First-principles data

Crystal, System, Method, Remark, "Surface stress σ_s parallel to the 5.08 Å side of the cell (+ tensile, − compressive) [N/m]", Surface stress in the in-plane direction orthogonal to the 5.08 Å edge of the surface cell (positive values tensile) [N/m], Magnitude of the shear component of the surface stress along the 5.08 Å axis [N/m]
unsupported 6-cation-layer ZrO2 (010) slab cleaved from the antipolar Pbca phase, "Miller indices referred to a 10.1 × 5.3 × 5.1 Å cell, NH substituted for O, 2 per 51 Å² surface cell on each side", r2SCAN+rVV10, not checked against measurements, -2.98, -4.79, 0.22